At the r²SCAN+rVV10 level, rhombohedral Bi$_3$Mg$_4$Na [R$\bar{3}$m] shows a mean Bader charge on sodium atoms of 0.84 e, a mean Bader charge on magnesium atoms of 1.50 e and a mean Bader charge on bismuth atoms of -2.28 e.
According to r²SCAN+rVV10, Cs2AgAlSb2 [Ibam] has a mean Bader charge on cesium atoms of 0.68 e, a mean Bader charge on silver atoms of -0.04 e, a mean Bader charge on aluminum atoms of 1.65 e and a mean Bader charge on antimony atoms of -1.48 e.
At the DFT-r2SCAN level, orthorhombic RhNi$_5$Cr$_2$ [Immm] shows a mean Bader charge on chromium atoms of 0.71 e, a mean Bader charge on nickel atoms of -0.19 e and a mean Bader charge on rhodium atoms of -0.47 e.
According to r²SCAN+rVV10, monoclinic C$_{17}$H$_{12}$O$_3$S [P2$_1$] has a mean Bader charge on carbon atoms of 0.12 e, a mean Bader charge on hydrogen atoms of 0.11 e, a mean Bader charge on oxygen atoms of -1.19 e and a mean Bader charge on sulfur atoms of 0.16 e.
According to DFT-r2SCAN, orthorhombic NpCaSr$_2$N$_4$ [Fmm2] has a mean Bader charge on strontium atoms of 1.44 e, a mean Bader charge on calcium atoms of 1.46 e, a mean Bader charge on neptunium atoms of 2.24 e and a mean Bader charge on nitrogen atoms of -1.64 e.
According to r²SCAN+rVV10, rhombohedral Eu$_2$PI [R$\bar{3}$m] has a mean Bader charge on europium atoms of 1.37 e, a mean Bader charge on phosphorus atoms of -1.91 e and a mean Bader charge on iodine atoms of -0.84 e.
According to DFT-r2SCAN, orthorhombic SrAsF$_{10}$B [Pnma] has a mean Bader charge on strontium atoms of 1.81 e, a mean Bader charge on boron atoms of 2.53 e, a mean Bader charge on arsenic atoms of 3.29 e and a mean Bader charge on fluorine atoms of -0.76 e.
According to r²SCAN+U, triclinic FeLa$_2$CaO$_6$ [P$\bar{1}$] has a mean Bader charge on calcium atoms of 1.52 e, a mean Bader charge on lanthanum atoms of 2.13 e, a mean Bader charge on iron atoms of 1.84 e and a mean Bader charge on oxygen atoms of -1.27 e.
At the r²SCAN+rVV10 level, C10H8Er2N4O14S [C2/c] shows a mean Bader charge on erbium atoms of 2.32 e, a mean Bader charge on carbon atoms of 1.11 e, a mean Bader charge on oxygen atoms of -1.32 e, a mean Bader charge on nitrogen atoms of -1.32 e, a mean Bader charge on hydrogen atoms of 0.49 e and a mean Bader charge on sulfur atoms of 4.06 e.
At the r²SCAN+U level, monoclinic PuCrHgO$_6$ [C2/c] shows a mean Bader charge on mercury atoms of 1.18 e, a mean Bader charge on chromium atoms of 1.91 e, a mean Bader charge on plutonium atoms of 2.73 e and a mean Bader charge on oxygen atoms of -0.97 e.
At the r²SCAN+rVV10 level, CuAuGa2Te4 [I-4] shows a mean Bader charge on copper atoms of 0.22 e, a mean Bader charge on gold atoms of -0.27 e, a mean Bader charge on gallium atoms of 0.68 e and a mean Bader charge on tellurium atoms of -0.33 e.
At the r²SCAN+rVV10 level, Ba4N2ClF [R-3m] shows a mean Bader charge on barium atoms of 1.36 e, a mean Bader charge on nitrogen atoms of -1.86 e, a mean Bader charge on chlorine atoms of -0.85 e and a mean Bader charge on fluorine atoms of -0.90 e.
According to DFT-r2SCAN, monoclinic In$_3$La$_2$Si$_2$ [C2/m] has a mean Bader charge on lanthanum atoms of 1.33 e, a mean Bader charge on indium atoms of -0.24 e and a mean Bader charge on silicon atoms of -0.98 e.
According to DFT-r2SCAN, Ba2Zn17 [R-3m] has a mean Bader charge on barium atoms of 1.11 e and a mean Bader charge on zinc atoms of -0.13 e.
According to DFT-r2SCAN, Mg5PdAu6 [Immm] has a mean Bader charge on magnesium atoms of 1.63 e, a mean Bader charge on palladium atoms of -0.27 e and a mean Bader charge on gold atoms of -1.31 e.
According to DFT-r2SCAN, tetragonal SnPd$_6$Cr [P4/mmm] has a mean Bader charge on chromium atoms of 1.02 e, a mean Bader charge on palladium atoms of -0.32 e and a mean Bader charge on tin atoms of 0.88 e.
According to DFT-r2SCAN, NaBaIrH6 [F-43m] has a mean Bader charge on sodium atoms of 0.87 e, a mean Bader charge on barium atoms of 1.49 e, a mean Bader charge on iridium atoms of 0.02 e and a mean Bader charge on hydrogen atoms of -0.40 e.
At the DFT-r2SCAN level, rhombohedral PaRbN$_2$ [R$\bar{3}$m] shows a mean Bader charge on rubidium atoms of 0.77 e, a mean Bader charge on protactinium atoms of 2.51 e and a mean Bader charge on nitrogen atoms of -1.64 e.
At the r²SCAN+rVV10 level, triclinic C$_{16}$H$_9$F$_4$IN$_4$O [P$\bar{1}$] shows a mean Bader charge on carbon atoms of 0.36 e, a mean Bader charge on hydrogen atoms of 0.16 e, a mean Bader charge on oxygen atoms of -1.22 e, a mean Bader charge on nitrogen atoms of -0.89 e, a mean Bader charge on iodine atoms of 0.27 e and a mean Bader charge on fluorine atoms of -0.68 e.
At the r²SCAN+rVV10 level, YbPdBi [F-43m] shows a mean Bader charge on ytterbium atoms of 1.50 e, a mean Bader charge on palladium atoms of -0.99 e and a mean Bader charge on bismuth atoms of -0.50 e.
According to DFT-r2SCAN, trigonal Sn$_2$Sr [P$\bar{3}$m1] has a mean Bader charge on strontium atoms of 1.38 e and a mean Bader charge on tin atoms of -0.69 e.
According to DFT-r2SCAN, orthorhombic Cu$_3$Dy$_2$CsS$_5$ [Cmcm] has a mean Bader charge on cesium atoms of 0.80 e, a mean Bader charge on dysprosium atoms of 1.92 e, a mean Bader charge on copper atoms of 0.46 e and a mean Bader charge on sulfur atoms of -1.20 e.
According to r²SCAN+rVV10, orthorhombic PaPb$_2$AgS$_5$ [Cmc2$_1$] has a mean Bader charge on silver atoms of 0.38 e, a mean Bader charge on lead atoms of 1.10 e, a mean Bader charge on protactinium atoms of 2.30 e and a mean Bader charge on sulfur atoms of -0.98 e.
At the DFT-r2SCAN level, hexagonal Sn$_2$Pd$_3$Y [P6$_3$/mmc] shows a mean Bader charge on yttrium atoms of 1.78 e, a mean Bader charge on palladium atoms of -0.81 e and a mean Bader charge on tin atoms of 0.32 e.
According to DFT-r2SCAN, tetragonal RuMg$_2$RaH$_8$ [P4$_2$/mmc] has a mean Bader charge on radium atoms of 1.52 e, a mean Bader charge on magnesium atoms of 1.67 e, a mean Bader charge on ruthenium atoms of -0.13 e and a mean Bader charge on hydrogen atoms of -0.59 e.
At the DFT-r2SCAN level, hexagonal TaLiSeS [P6$_3$mc] shows a mean Bader charge on lithium atoms of 0.89 e, a mean Bader charge on tantalum atoms of 1.51 e, a mean Bader charge on selenium atoms of -1.12 e and a mean Bader charge on sulfur atoms of -1.29 e.
At the DFT-r2SCAN level, La2ScAl2 [P4/mbm] shows a mean Bader charge on lanthanum atoms of 1.10 e, a mean Bader charge on scandium atoms of 0.84 e and a mean Bader charge on aluminum atoms of -1.52 e.
According to r²SCAN+rVV10, rhombohedral Ca$_7$PoBr$_{12}$ [R$\bar{3}$] has a mean Bader charge on calcium atoms of 1.55 e, a mean Bader charge on polonium atoms of -1.36 e and a mean Bader charge on bromine atoms of -0.79 e.
According to DFT-r2SCAN, orthorhombic Pd$_5$BaSb$_3$ [Cmcm] has a mean Bader charge on barium atoms of 1.34 e, a mean Bader charge on palladium atoms of -0.38 e and a mean Bader charge on antimony atoms of 0.19 e.
At the r²SCAN+rVV10 level, C14H13N3O7Zn [P-1] shows a mean Bader charge on nitrogen atoms of -0.60 e, a mean Bader charge on hydrogen atoms of 0.22 e, a mean Bader charge on zinc atoms of 1.38 e, a mean Bader charge on carbon atoms of 0.31 e and a mean Bader charge on oxygen atoms of -0.96 e.
According to DFT-r2SCAN, monoclinic Ni$_7$Y$_3$As$_4$ [C2/m] has a mean Bader charge on yttrium atoms of 1.70 e, a mean Bader charge on nickel atoms of -0.22 e and a mean Bader charge on arsenic atoms of -0.88 e.
At the DFT-r2SCAN level, triclinic KMg$_3$AlSi$_3$O$_{12}$H$_2$ [P1] shows a mean Bader charge on potassium atoms of 0.90 e, a mean Bader charge on magnesium atoms of 1.76 e, a mean Bader charge on aluminum atoms of 2.57 e, a mean Bader charge on hydrogen atoms of 0.55 e, a mean Bader charge on silicon atoms of 3.33 e and a mean Bader charge on oxygen atoms of -1.65 e.